Calculated properties

r2SCAN gives a 2D slab of litharge (PbO) (2-layer) a valence band maximum below the vacuum level of 4.44 eV.

PBEsol gives the ordered Sc₀.₅Al₀.₅N(101̄0) surface (R3̄m) (film thickness 3.5 Å) a valence band maximum below the vacuum level of 4.38 eV.

r²SCAN+D3(BJ) gives the (100) surface of Sr2GaSbO6 (I4/m) (5.5 Å film) a valence band maximum below the vacuum level of 5.44 eV.

As measured, Zn2SnO4 (Fd-3m) has an ionisation energy of 7.94 eV. MS2 gives the Zn₂SnO₄(010) surface (Pbam) (film thickness 14.6 Å) a valence band maximum below the vacuum level of 6.26 eV.

HSE06@PBE gives the ordered Mg₀.₂₅Zn₀.₇₅S₀.₅Se₀.₅(112̄0) surface (P3m1) (film thickness 5.9 Å) a valence band maximum below the vacuum level of 6.69 eV.

PBE gives a 2D slab of WO₂ (R3m) (2-layer) a valence band maximum below the vacuum level of 6.54 eV.

rVV10 predicts that a 2D slab of MoSeTe (P3̄m1) (1-layer-thick film) (remark: doubtful) has a valence band maximum below the vacuum level of 4.86 eV.

PBE predicts that a (001) film of HfO2 (about 10 Å thick) has a valence band maximum below the vacuum level of 7.38 eV.

When CdTe (F-43m) is measured, the ionisation energy is 5.8 eV. PBE0@PBE gives the hexagonal CdTe(101̄0) surface (film thickness 4.0 Å) a valence band maximum below the vacuum level of 6.19 eV.

PBEsol+D3(BJ) predicts that the (001) surface of rock-salt RbF (Fm-3m) (8.4 Å film) has a valence band maximum below the vacuum level of 5.43 eV.

PBEsol predicts that the YGaAl₂N₄(010) surface (C2/m) (film thickness 6.1 Å) (remark: doubtful: the cells may differ in a second way, such as a distortion that only some of them made, so their differences needn't come from the stated change) has a valence band maximum below the vacuum level of 3.84 eV.

PBE predicts that a 2D slab of ordered Sn₀.₇₅Ge₀.₂₅Se (Cm) (2-layer) (remark: doubtful) has a valence band maximum below the vacuum level of 3.48 eV.

r2SCAN gives the KSb₂(010) surface (C2/m) (film thickness 6.3 Å) a valence band maximum below the vacuum level of 2.40 eV.

LDA gives the beta-Ga₂O₃(001) surface (C2/m) (film thickness 22.3 Å) a valence band maximum below the vacuum level of 7.06 eV.

HSE06 predicts that a 2D slab of ordered ZrNCl₀.₅Br₀.₅ (R3m) (2-layer) (remark: doubtful) has a valence band maximum below the vacuum level of 7.25 eV.

HSE06@PBE predicts that the (010) surface of GeSi3 (Imm2) (12.8 Å film, hydrogen-capped) has a valence band maximum below the vacuum level of 4.74 eV.